With r2SCAN+rVV10, we obtain for an isolated slab with 5 metal-atom layers built from bulk ferroelectric Pca21 HfO2 in the (111) orientation (1×2 slab, polar c axis, OH⁻ and H⁺ adsorbed on the positive and negative faces respectively, 3 of each per 90 Å² cell) (remark: not checked against measurements) a mean bond length of O bound to 2 cations (at the polarization's negative face) of 2.00 Å, a mean Bader charge of O bound to 2 cations (at the polarization's negative face) of -1.28 e, a mean bond length of O bound to 3 cations (at the polarization's negative face) of 2.15 Å, a mean Bader charge of O bound to 3 cations (at the polarization's negative face) of -1.34 e, a mean bond length of O bound to 4 cations (at the polarization's negative face) of 2.17 Å and a mean Bader charge of O bound to 4 cations (at the polarization's negative face) of -1.33 e.

Calculations on an m-Hf0.5Zr0.5O2 (100) slab in vacuum (P21/c, 5 cation layers) (plane-by-plane Hf/Zr ordering, uncovered surfaces) with r2SCAN+rVV10 (remark: not checked against measurements) yield a mean bond length of O bound to 2 cations (at the face with the lower vacuum level) of 2.04 Å, a mean Bader charge of O bound to 2 cations (at the face with the lower vacuum level) of -1.27 e, a mean bond length of O bound to 3 cations (at the face with the lower vacuum level) of 2.08 Å and a mean Bader charge of O bound to 3 cations (at the face with the lower vacuum level) of -1.30 e.

With r2SCAN+rVV10, we obtain for a free-standing (201) film of 8 cation layers cut from antipolar orthorhombic (Pbca) ZrO2 (indexed on a 10.1 × 5.3 × 5.1 Å cell, bare) (remark: not checked against measurements) a mean bond length of O bound to 2 cations (at the surface) of 2.06 Å, a mean Bader charge of O bound to 2 cations (at the surface) of -1.33 e, a mean bond length of O bound to 3 cations (at the surface) of 2.14 Å and a mean Bader charge of O bound to 3 cations (at the surface) of -1.31 e.